Calculated properties

crystal	case	method	remark	result
reduced-density amorphous InGaZnO4 (ρ = 5.24 g cm⁻³)	O atom (bonded to 1 Ga and 3 Zn; 3.03 Å from the defect) at an O vacancy (charge 0; the missing O was bonded to 1 In, 1 Ga and 1 Zn; nearest metals Ga at 1.5 Å, Zn at 1.7 Å, In at 2.3 Å, Zn at 3.0 Å and Zn at 3.2 Å)	r²SCAN	such values missed their lab check; a learned potential made the glass; the structure isn't a minimum in HSE06	quadrupole coupling C_Q of ¹⁷O 2.91 MHz; field-gradient asymmetry η 0.54
non-crystalline In–Ga–Zn oxide with [In]:[Ga]:[Zn] = 4:1:1	O atom (of a hydroxyl; neighbours Zn at 2.10 Å (which has 4 O), In at 2.17 Å (5 O), In at 2.27 Å (5 O); H at 1.012 Å; 1.01 Å from the defect) at an O vacancy holding two H (charge +2; as one H on metal and a hydroxyl; the missing O was bonded to 3 In and 1 Zn; nearest metals Zn at 1.9 Å, In at 2.1 Å, In at 2.2 Å, In at 2.4 Å and In at 3.6 Å)	HSE06 on r2SCAN geometries	such values missed their lab check; a learned potential made the glass	quadrupole coupling C_Q of ¹⁷O -3.21 MHz; field-gradient asymmetry η 0.72
amorphous In-Ga-Zn oxide (In:Ga:Zn = 2:2:1)	O atom (bonded to 2 In, 1 Ga and 1 Zn at 1.86 to 2.23 Å), defect-free, quenched sample 1	r2SCAN with semicore states	such values missed their lab check; a learned potential made the glass	quadrupole coupling C_Q of ¹⁷O 0.98 MHz
am-In2O3	O atom (bonded to 4 In; 3.39 Å from the defect) at interstitial H (charge -1; as a hydroxyl; nearest metals In at 2.3 Å, In at 2.6 Å, In at 2.7 Å, In at 2.8 Å and In at 3.0 Å)	LAK on r2SCAN geometries	such values missed their lab check; a learned potential made the glass; it may ionize in a larger cell; metals trap two of the electrons, and in HSE06 such forms are almost never as stable as charge +1; includes a lasting rearrangement of the glass; the sign means little, as η is near 1	quadrupole coupling C_Q of ¹⁷O -1.95 MHz
amorphous In-Ga oxide (In:Ga = 3:1)	O atom (bonded to 2 In and 1 Ga; 2.77 Å from the defect) at an O vacancy holding two H (charge 0; as two H on metals; the missing O was bonded to 1 In and 2 Ga; nearest metals Ga at 1.8 Å, In at 2.2 Å, Ga at 2.5 Å, Ga at 2.9 Å and Ga at 3.5 Å)	LAK on r2SCAN geometries	such values missed their lab check; a learned potential made the glass	quadrupole coupling C_Q of ¹⁷O 4.65 MHz
amorphous In-Ga-Zn oxide (In:Ga:Zn = 2:1:1)	O atom (bonded to 1 In and 2 Ga; 2.78 Å from the defect) at an O vacancy (charge +2; the missing O was bonded to 3 In; nearest metals In at 2.2 Å, In at 2.5 Å, Ga at 2.7 Å, Zn at 2.7 Å and Zn at 2.8 Å)	r²SCAN	such values missed their lab check; a learned potential made the glass; includes a lasting rearrangement of the glass	quadrupole coupling C_Q of ¹⁷O 5.25 MHz; field-gradient asymmetry η 0.87
amorphous GaZnO_x (Ga/Zn = 2/1)	O atom (bonded to 2 Ga and 2 Zn; 2.91 Å from the defect) at interstitial H (charge -1; as a hydroxyl; nearest metals Ga at 2.4 Å, Zn at 2.4 Å, Ga at 2.7 Å, Ga at 2.9 Å and Ga at 2.9 Å)	HSE06 on r2SCAN geometries	such values missed their lab check; a learned potential made the glass; metals trap two of the electrons, and in HSE06 such forms are almost never as stable as charge +1; includes a lasting rearrangement of the glass	quadrupole coupling C_Q of ¹⁷O -3.70 MHz
non-crystalline In–Ga–Zn oxide with [In]:[Ga]:[Zn] = 3:1:2	O atom (bonded to 3 In and 1 Ga; 3.29 Å from the defect) at an O vacancy holding two H (charge 0; as two H on metals; the missing O was bonded to 2 In, 1 Ga and 1 Zn; nearest metals In at 2.1 Å, In at 2.1 Å, Ga at 2.3 Å, Zn at 2.8 Å and Ga at 3.3 Å)	LAK on r2SCAN geometries	such values missed their lab check; a learned potential made the glass; includes a lasting rearrangement of the glass	quadrupole coupling C_Q of ¹⁷O -3.55 MHz
amorphous In-Zn oxide (In:Zn = 1:3)	O atom (of a hydroxyl; neighbours Zn at 2.05 Å (which has 4 O), Zn at 2.09 Å (4 O), Zn at 2.13 Å (5 O); H at 0.968 Å; 0.97 Å from the defect) at interstitial H (charge +1; as a hydroxyl; nearest metals Zn at 2.3 Å, Zn at 2.4 Å, Zn at 2.5 Å, Zn at 2.6 Å and Zn at 2.7 Å)	r²SCAN	such values missed their lab check; a learned potential made the glass	quadrupole coupling C_Q of ¹⁷O -6.16 MHz; field-gradient asymmetry η 0.34
amorphous Ga2O3	O atom (bonded to 4 Ga; 3.92 Å from the defect) at an O vacancy holding one H (charge +1; as H on metal; the missing O was bonded to 4 Ga; nearest metals Ga at 1.8 Å, Ga at 2.1 Å, Ga at 2.2 Å, Ga at 2.3 Å and Ga at 3.4 Å)	LAK on r2SCAN geometries	such values missed their lab check; a learned potential made the glass; the sign means little, as η is near 1	quadrupole coupling C_Q of ¹⁷O 1.97 MHz
non-crystalline In–Ga–Zn oxide with [In]:[Ga]:[Zn] = 5:1:3	O atom (bonded to 2 In and 2 Zn at 1.99 to 2.26 Å), defect-free, quenched sample 3	HSE06 on r2SCAN geometries	such values missed their lab check; a learned potential made the glass	quadrupole coupling C_Q of ¹⁷O -3.13 MHz
amorphous In-Ga-Zn oxide (In:Ga:Zn = 4:2:3)	O atom (bonded to 1 In, 1 Ga and 2 Zn; to 1 Ga and 2 Zn without the defect; 3.51 Å from the defect) at an O vacancy holding two H (charge +2; as one H on metal and a hydroxyl; the missing O was bonded to 3 In; nearest metals In at 2.1 Å, In at 2.5 Å, Zn at 2.8 Å, In at 2.9 Å and Zn at 3.4 Å)	r²SCAN	such values missed their lab check; a learned potential made the glass	quadrupole coupling C_Q of ¹⁷O -2.94 MHz; field-gradient asymmetry η 0.75